{"formula": "protonolysis reaction GeH4(g) + (CH3)2NNH2(g) → GeH3NHN(CH3)2(g) + H2(g)", "xc": "ωB97M-V//ωB97X-D3(BJ)", "ΔrH(298 K) [kJ mol⁻¹]": 9.7, "Gibbs free energy of reaction at 100 °C and 1 bar [kJ mol⁻¹]": 18.4, "Gibbs free energy of reaction at 200 °C and 1 bar [kJ mol⁻¹]": 20.5, "Gibbs free energy of reaction at 300 °C and 1 bar [kJ mol⁻¹]": 22.1, "Gibbs free energy of reaction at 400 °C and 1 bar [kJ mol⁻¹]": 23.5}
{"formula": "gas-phase abstraction reaction of Ti(CH3)Cl3 with SiH3 to give Ti(CH3)Cl2 and SiH3Cl", "xc": "PBE0-D3(BJ)//ωB97X-D3(BJ)", "remark": "the same calculation in ωB97M-V missed its lab check on transition metals' reaction enthalpies", "ΔrH(298 K) [kJ mol⁻¹]": -44.7}
{"formula": "the gas-phase protolysis VOCl3 + HCOOH → VO(HCOO)Cl2 + HCl", "xc": "PW6B95-D3(BJ)//ωB97X-D3(BJ)", "remark": "the same calculation in ωB97M-V missed its lab check on transition metals' reaction enthalpies", "ΔrH(298 K) [kJ mol⁻¹]": 24.3}
{"formula": "protonolysis reaction BBr3(g) + CH3CH2OH(g) → BBr2OCH2CH3(g) + HBr(g)", "xc": "PBE0-D3(BJ)//ωB97X-D3(BJ)", "ΔrH(298 K) [kJ mol⁻¹]": -77.1}
{"formula": "gas-phase abstraction reaction of RuH2(PF3)4 with OH to give RuH(PF3)4 and H2O", "xc": "r2SCAN-D4//ωB97X-D3(BJ)", "remark": "the same calculation in ωB97M-V missed its lab check on transition metals' reaction enthalpies", "ΔrH(298 K) [kJ mol⁻¹]": -165.3}
{"formula": "protonolysis reaction SiH2Cl2(g) + PH3(g) → PH2SiH2Cl(g) + HCl(g)", "xc": "PBE0-D3(BJ)//ωB97X-D3(BJ)", "ΔrH(298 K) [kJ mol⁻¹]": 65.5}
{"formula": "gas-phase ligand exchange MoCp2Cl2 + Al(CH3)3 → Mo(CH3)Cp2Cl + Al(CH3)2Cl", "xc": "r2SCAN-D4//ωB97X-D3(BJ)", "remark": "not checked against measurements", "ΔrH(298 K) [kJ mol⁻¹]": -51.0}
{"formula": "protonolysis reaction Mo(OH)2F4(g) + H2O(g) → Mo(OH)3F3(g) + HF(g)", "xc": "CCSD(T)//ωB97X-D3(BJ)", "remark": "the same calculation in ωB97M-V missed its lab check on transition metals' reaction enthalpies", "ΔrH(298 K) [kJ mol⁻¹]": 11.2}
{"formula": "the gas-phase reaction Ru(C2H5)Cp(CO)2 + C6H5OH → Ru(OC6H5)Cp(CO)2 + C2H6", "case": "second reactant: a molecular model of a phenolic hydroxyl; surface modeled: an oxidised carbon mask, or a resist", "xc": "ωB97M-V//ωB97X-D3(BJ)", "remark": "not checked against measurements", "ΔrH(298 K) [kJ mol⁻¹]": -13.9, "Gibbs free energy of reaction at 100 °C and 1 bar [kJ mol⁻¹]": -4.7, "Gibbs free energy of reaction at 200 °C and 1 bar [kJ mol⁻¹]": -1.4, "Gibbs free energy of reaction at 300 °C and 1 bar [kJ mol⁻¹]": 2.2, "Gibbs free energy of reaction at 400 °C and 1 bar [kJ mol⁻¹]": 5.9}
{"formula": "protonolysis reaction MoH(O)2Br(g) + H2(g) → MoH2(O)2(g) + HBr(g)", "xc": "ωB97M-V//ωB97X-D3(BJ)", "remark": "this method missed its lab check on transition metals' reaction enthalpies", "ΔrH(298 K) [kJ mol⁻¹]": 136.2, "Gibbs free energy of reaction at 100 °C and 1 bar [kJ mol⁻¹]": 130.0, "Gibbs free energy of reaction at 200 °C and 1 bar [kJ mol⁻¹]": 128.6, "Gibbs free energy of reaction at 300 °C and 1 bar [kJ mol⁻¹]": 127.5, "Gibbs free energy of reaction at 400 °C and 1 bar [kJ mol⁻¹]": 126.5}
{"formula": "protonolysis reaction IrF6(g) + CH3CH2OH(g) → Ir(CH3CH2O)F5(g) + HF(g)", "xc": "ωB97M-V//ωB97X-D3(BJ)", "remark": "this method missed its lab check on transition metals' reaction enthalpies; strong spin-orbit coupling is left out", "ΔrH(298 K) [kJ mol⁻¹]": -67.5, "Gibbs free energy of reaction at 100 °C and 1 bar [kJ mol⁻¹]": -65.3, "Gibbs free energy of reaction at 200 °C and 1 bar [kJ mol⁻¹]": -64.3, "Gibbs free energy of reaction at 300 °C and 1 bar [kJ mol⁻¹]": -63.4, "Gibbs free energy of reaction at 400 °C and 1 bar [kJ mol⁻¹]": -62.6}
{"formula": "abstraction reaction Al(CH3)3 + O → Al(CH2)(CH3)2 + OH in the gas phase", "xc": "CCSD(T)//ωB97X-D3(BJ)", "ΔrH(298 K) [kJ mol⁻¹]": -17.0}
{"formula": "protonolysis reaction SiBr2Cl2(g) + HCl(g) → SiBrCl3(g) + HBr(g)", "xc": "r2SCAN-D4//ωB97X-D3(BJ)", "ΔrH(298 K) [kJ mol⁻¹]": -7.6}
{"formula": "gas-phase ligand exchange Co(EtCp)2 + AlH3 → CoH(EtCp) + AlH2(EtCp)", "xc": "ωB97M-V//ωB97X-D3(BJ)", "remark": "not checked against measurements", "ΔrH(298 K) [kJ mol⁻¹]": 73.7, "Gibbs free energy of reaction at 100 °C and 1 bar [kJ mol⁻¹]": 46.5, "Gibbs free energy of reaction at 200 °C and 1 bar [kJ mol⁻¹]": 39.2, "Gibbs free energy of reaction at 300 °C and 1 bar [kJ mol⁻¹]": 31.9, "Gibbs free energy of reaction at 400 °C and 1 bar [kJ mol⁻¹]": 24.6}
{"formula": "homogeneous gas reaction in which BBr(CH3)2 and Al(CH3)3 swap ligands to yield B(CH3)3 and Al(CH3)2Br", "xc": "PBE0-D3(BJ)//ωB97X-D3(BJ)", "remark": "not checked against measurements", "ΔrH(298 K) [kJ mol⁻¹]": -84.8}
{"formula": "homogeneous gas reaction in which HfHCl3 and AlH3 swap ligands to yield HfH2Cl2 and AlH2Cl", "xc": "PBE0-D3(BJ)//ωB97X-D3(BJ)", "remark": "not checked against measurements", "ΔrH(298 K) [kJ mol⁻¹]": 48.9}
{"formula": "the gas-phase reaction Ru(C2H5)Cp(CO) + Si(NH2)(OSiH3)3 → RuH(NHSi(OSiH3)3)(C2H5)Cp(CO)", "case": "second reactant: a molecular model of an amino group on oxide; surface modeled: silicon oxynitride", "xc": "PW6B95-D3(BJ)//ωB97X-D3(BJ)", "remark": "not checked against measurements; a species has a lower, rearranged form", "ΔrH(298 K) [kJ mol⁻¹]": 45.3}
{"formula": "protonolysis reaction AlHCl2(g) + H2(g) → AlH2Cl(g) + HCl(g)", "xc": "PBE0-D3(BJ)//ωB97X-D3(BJ)", "ΔrH(298 K) [kJ mol⁻¹]": 143.3}
{"formula": "gas-phase exchange reaction Hf(N(CH3)2)4 + SiH2Cl2 → Hf(N(CH3)2)3Cl + SiH2ClN(CH3)2", "xc": "ωB97M-V//ωB97X-D3(BJ)", "remark": "not checked against measurements", "ΔrH(298 K) [kJ mol⁻¹]": -96.2, "Gibbs free energy of reaction at 100 °C and 1 bar [kJ mol⁻¹]": -95.8, "Gibbs free energy of reaction at 200 °C and 1 bar [kJ mol⁻¹]": -95.9, "Gibbs free energy of reaction at 300 °C and 1 bar [kJ mol⁻¹]": -96.1, "Gibbs free energy of reaction at 400 °C and 1 bar [kJ mol⁻¹]": -96.3}
{"formula": "the gas-phase oxidative addition Ir(acac)(cod) + SiH2Cl2 → IrH(SiHCl2)(acac)(cod)", "case": "acac: acetylacetonate, cod: 1,5-cyclooctadiene", "xc": "PBE0-D3(BJ)//ωB97X-D3(BJ)", "remark": "the same calculation in ωB97M-V missed its lab check on transition metals' reaction enthalpies", "ΔrH(298 K) [kJ mol⁻¹]": -75.2}
{"formula": "protonolysis reaction Ir(OH)2F4(g) + H2O(g) → Ir(OH)3F3(g) + HF(g)", "xc": "PW6B95-D3(BJ)//ωB97X-D3(BJ)", "remark": "the same calculation in ωB97M-V missed its lab check on transition metals' reaction enthalpies; strong spin-orbit coupling is left out", "ΔrH(298 K) [kJ mol⁻¹]": -24.7}
{"formula": "protonolysis reaction SiCl(CH3)(OCH3)2(g) + CH3OH(g) → SiCl(OCH3)3(g) + CH4(g)", "xc": "PW6B95-D3(BJ)//ωB97X-D3(BJ)", "ΔrH(298 K) [kJ mol⁻¹]": -111.6}
{"formula": "protonolysis reaction BBr3(g) + HN(CH3)2(g) → BBr2N(CH3)2(g) + HBr(g)", "xc": "ωB97M-V//ωB97X-D3(BJ)", "ΔrH(298 K) [kJ mol⁻¹]": -83.6, "Gibbs free energy of reaction at 100 °C and 1 bar [kJ mol⁻¹]": -75.9, "Gibbs free energy of reaction at 200 °C and 1 bar [kJ mol⁻¹]": -73.8, "Gibbs free energy of reaction at 300 °C and 1 bar [kJ mol⁻¹]": -71.8, "Gibbs free energy of reaction at 400 °C and 1 bar [kJ mol⁻¹]": -69.8}
{"formula": "gas-phase reaction CH2CCHCHCHCCH → CHCCHCHCHCCH + H", "xc": "ωB97M(2)//PBE0-D3(BJ)", "ΔrH(298 K) [kJ mol⁻¹]": 341.7}